Q: What does MACE-MPA-0 (machine-learned potential) give for orthorhombic V6IrRh3 in Amm2, No. 38?
A: The polycrystalline shear modulus in the Voigt-Reuss-Hill approximation is 62.04 GPa, the Hill-averaged Young's modulus is 167.6 GPa, the maximum phonon frequency at Γ (simulation cell) is 261.0 cm⁻¹, the mixing energy relative to V3Rh2 and V3Ir2 in the I4/mmm structure is -5.838 meV/atom, the Poisson's ratio (Hill) is 0.351 and the longitudinal wave velocity of the polycrystalline aggregate is 5.250 km/s.

Task: estimate the r2SCAN+rVV10 result for a neutral V_{Co} center in tetragonal CoCuIn2 in P4/mmm, No. 123 (32-atom cell) (remark: doubtful).
Answer: total magnetic moment per cell 0.830 μB

Task: estimate the PBEsol result for the orthorhombic ScBiO3 (0 0 1) surface in Pnma, No. 62 (11.1 Å film).
Answer: IP 5.03 eV

Task: estimate the MS1 result for a Cd_{Na} center in orthorhombic Na2AgP in Cmcm, No. 63 (1 in 16) (remark: doubtful: it includes the strain energy of another functional's geometry).
Answer: ΔE_sub 1.39 eV